amorphous SiO2 with 4.1 OH per nm², (1-ethyl-1,4-cyclohexadiene)(ethylbenzene)ruthenium adsorbed on a full inhibitor layer of acetic acid (bound by AcOH + OH* → C2H3O2* + H2O; 3.4 per nm²), less one molecule per cell,, 1.45 nm² cell
functional: HSE06-D3(BJ)//r2SCAN+rVV10
remark: not checked against measurements; crowded by its periodic images; one patch of a glass that a learned potential made; the slab has a lower form
molecular adsorption energy (negative if bound): -0.90 eV

bare Ru(0001) slab, bis(ethylcyclopentadienyl)ruthenium adsorbed on a full inhibitor layer of hexanethiol (bound by HexSH → C6H13S* + ½ H2; 5.7 per nm²), less one molecule per cell,, 1.57 nm² supercell
functional: r2SCAN+rVV10
remark: not checked against measurements
molecular adsorption energy (negative if bound): -0.56 eV

amorphous Si3N4 with 4.3 NH2 and 4.3 NH per nm², carrying the product of Ru(chd)(CO)3 → Ru(chd)(CO)2* + CO, H2 adsorbed, 1.16 nm² supercell
functional: optB88-vdW//r2SCAN+rVV10
remark: not checked against measurements; one patch of a glass that a learned potential made; the slab has a lower form
molecular adsorption energy (negative if bound): -0.22 eV

bare W(110) slab, WOCl4 adsorbed, 1.13 nm² supercell
functional: optB88-vdW//r2SCAN+rVV10
remark: not checked against measurements; the adsorbed molecule has a nearly broken bond
molecular adsorption energy (negative if bound): -4.59 eV